{"compound": "fluorinated m-HfO2(001) with a bridging-F coverage of 7.6 nm⁻², subsequently modified by exchanging O for 2 F at 0.9 nm⁻²", "system": "recoil ejection of HfF from the surface, outward normal recoil of the entire HfF group, E = 16.03 eV (3 Hf-O + 3 Hf-F bonds to the substrate, Hf depth 1.70 Å from the topmost atom), 1.06 nm² lateral cell, 0 K, 1 trajectory", "method": "r²SCAN molecular dynamics", "remark": "may be off, as the trajectory didn't conserve energy well", "HfF4 exit angle relative to the normal as it clears the surface [°]": 28, "E_trans,∥(HfF4) on clearing the surface [eV]": 0.66, "E_kin (rot. + vib.) of the outgoing HfF4 as it escapes the surface [eV]": 0.38, "total kinetic energy of the slab atoms at the moment the HfF4 comes clear [eV]": 2.24, "Δr_max of the slab atoms as the ejected HfF4 comes clear [Å]": 4.94}
{"compound": "a-InGaZnO4 with OH (reconstructed) + 3.4 HF nm⁻²", "system": "recoil ejection of ZnF from the surface, one trajectory at a recoil energy of 8.927 eV, collective outward-normal kick to ZnF including bridging ligands, 3 Zn-O and 1 F-Zn surface bonds, Zn 1.29 Å below the highest atom, 1.16 nm² cell, 0 K", "method": "r²SCAN molecular dynamics", "remark": "may be off, as the trajectory didn't conserve energy well; a learned potential made the glass", "ZnF(OH) exit angle relative to the normal as it clears the surface [°]": 28, "E_trans,∥(ZnF(OH)) on clearing the surface [eV]": 0.16, "E_kin (rot. + vib.) of the outgoing ZnF(OH) as it escapes the surface [eV]": 1.33, "total kinetic energy of the slab atoms at the moment the ZnF(OH) comes clear [eV]": 1.51, "Δr_max of the slab atoms as the ejected ZnF(OH) comes clear [Å]": 1.07}
{"compound": "reconstructed amorphous Al2O3 with F", "system": "recoil ejection of AlF from the surface, one trajectory at a recoil energy of 20.1 eV, collective outward-normal kick to AlF including bridging ligands, 3 Al-O and 1 F-Al surface bonds, Al 2.74 Å below the highest atom, 1.11 nm² cell, 0 K", "method": "r²SCAN molecular dynamics", "remark": "a learned potential made the glass", "AlFO exit angle relative to the normal as it clears the surface [°]": 66, "E_trans,∥(AlFO) on clearing the surface [eV]": 2.68, "E_kin (rot. + vib.) of the outgoing AlFO as it escapes the surface [eV]": 0.90, "total kinetic energy of the slab atoms at the moment the AlFO comes clear [eV]": 3.29, "Δr_max of the slab atoms as the ejected AlFO comes clear [Å]": 0.76}
{"compound": "tungsten (110) (clean starting surface, added hydrogen coverage 14.2 nm⁻²)", "system": "recoil ejection of WH from the surface, whole WH group kicked away from the surface along its normal, ligands shared with neighbours included, 10 W-W, 2 W-H and 2 H-W surface bonds, W 1.10 Å below the topmost atom, 0.85 nm² slab cell at 0 K, single trajectory, 11.74 eV recoil", "method": "r²SCAN molecular dynamics", "zenith angle of the direction of travel as the ejected W clears the surface [°]": 25, "lateral kinetic energy of the W atom as it clears the surface [eV]": 0.15, "instantaneous kinetic energy of the substrate atoms as the W breaks clear [eV]": 0.84, "maximum atomic displacement in the slab as the W atom clears the surface [Å]": 0.38}